Calculated properties

Calculations on orthorhombic Ca3Pt2Bi3 [Cmcm, no. 63] with r2SCAN+rVV10 yield an avg. Bader vol. (Ca) of 14.9 Å3, an avg. Bader vol. (Pt) of 30.5 Å3 and an avg. Bader vol. (Bi) of 33.5 Å3.
With r2SCAN, we obtain for tetragonal ordered Sr0.2Ca0.8Zn [P4/mmm, no. 123] an avg. Bader vol. (Sr) of 21.4 Å3, an avg. Bader vol. (Ca) of 15.6 Å3 and an avg. Bader vol. (Zn) of 33.9 Å3.
Calculations on trigonal CsTlHfBr6 [P-31c, no. 163] with r2SCAN+rVV10 yield an avg. Bader vol. (Cs) of 39.4 Å3, an avg. Bader vol. (Tl) of 34.3 Å3, an avg. Bader vol. (Hf) of 12.5 Å3 and an avg. Bader vol. (Br) of 41.2 Å3.
With r2SCAN, we obtain for tetragonal MgAg6In2 [P42/mnm, no. 136] an avg. Bader vol. (Mg) of 6.3 Å3, an avg. Bader vol. (Ag) of 19.8 Å3 and an avg. Bader vol. (In) of 20.3 Å3.